Calculated properties

Compound  Symmetry  Case  Theory  Remark  Result
KNaS  Pnma  K vacancy, in the growth that favours it most  r2SCAN with HSE06 band edges  further charges may be stable  formation energy with the Fermi level at midgap 0.15 eV
intermetallic SrIrIn4  Pmma, orthorhombic  pair of In_Ir and Ir_In antisite defects, charge: 0  DFT (r2SCAN)  -  formation energy of a pair of neighbouring anti-site defects 2.23 eV
yttrium nickel germanide (Y3Ni2Ge3)  Cmcm, orthorhombic  (010) face, terminated by 2 Y over 2 Ge  DFT (r2SCAN)  -  Δz of surface Y (positive away from the slab center) -0.06 Å
SbSiTe3  R-3, rhombohedral  O_Te center, in the growth limit that most favours this defect  r2SCAN+rVV10 with HSE06 band edges  -  formation energy with the Fermi level at midgap 2.38 eV
Cu2SrGeS4  P3_221, trigonal  N_S center, 6c site (0.1, 0.77, 0.5), most favorable growth conditions for this defect  r2SCAN with HSE06 band edges  -  E_f(q = +1, E_F = E_VBM) 3.58 eV; E_f(q = 0, E_F = E_VBM) 2.62 eV; E_f(q = -1, E_F = E_VBM) 3.37 eV
BaZn2P2O8  P2_1/c, monoclinic  Zn_Ba center  r2SCAN with HSE06 band edges  -  (+1/0) charge transition level above the VBM 1.46 eV; (+1/0) charge transition level below the CBM 4.66 eV; (0/-2) charge transition level above the VBM 4.75 eV; (0/-2) charge transition level below the CBM 1.37 eV
barium pentatitanate (BaTi5O11)  P2_1/c, monoclinic  N_O center, at (0.48, 0.24, 0.24) on a 4e lattice site  r2SCAN with HSE06 band edges  further charges may be stable  (+3/+2) charge transition level above the VBM 1.89 eV; (+3/+2) charge transition level below the CBM 2.40 eV; (+2/+1) charge transition level above the VBM 1.95 eV; (+2/+1) charge transition level below the CBM 2.34 eV; (+1/-1) charge transition level above the VBM 2.06 eV; (+1/-1) charge transition level below the CBM 2.22 eV
niobium zinc nitride (Nb3Zn3N)  Fd-3m, cubic  V_Nb^{0} center, Nb-rich growth conditions  DFT (r2SCAN)  -  E_f 2.78 eV
holmium cadmium germanide (Ho2CdGe2)  P4/mbm, tetragonal  (110) face, terminated by Ho over 2 Cd and, on the other side, terminated by Ge over Ho2Ge2  DFT (r2SCAN)  -  average surface energy of the two slab faces 1.27 J m-2; average of the principal surface stresses (mean of both faces, tension positive) 1.5 N/m
rubidium manganese trichloride (RbMnCl3)  Pm-3m, cubic  (210) face, terminated by a half-occupied layer of RbCl over MnCl2  r2SCAN+U  -  occupied surface-state energy relative to the VBM 0.39 eV; direction-averaged surface stress (tensile positive) -0.1 N/m
(10-11) intermetallic LaY2Cu2Al7 surface  R-3m, rhombohedral  terminated by Y over Al  DFT (r2SCAN)  -  workfunction 3.26 eV
InAgGeTe4  I-4, tetragonal  Sr_Ag center  hybrid DFT (HSE06)  further charges may be stable  (+1/0) charge transition level above the VBM 1.31 eV; (+1/0) charge transition level below the CBM 0.04 eV